Calculated properties

zinc-blende GaAs in F-43m, O on As's site next to S on As's site, charge +1, spin 1/2, about Cs symmetry, nucleus: As with 4 Ga at 2.43 to 2.46 Å, 6.19 Å from the atom with the most spin / hybrid DFT (HSE06) (remark: this charge is never the stable one; the isotropic part lacks core polarization; in a test radical the isotropic part was over 25% off the all-electron value) / isotropic part of the ⁷⁵As hyperfine interaction 16.3 MHz / axial component T of the As-75 hyperfine tensor (A∥ = a<sub>iso</sub> + 2T) 4.41 MHz
cubic Al in Fm-3m, #225, diffusion of interstitial Ar, resting state Ar_Al plus kicked-out Al, rate-limiting saddle of three-dimensional migration, CN = 7 Al, off-lattice host Al / DFT (r2SCAN) / Bader charge on Ar -0.46 e / Ar Bader volume 17.4 Å³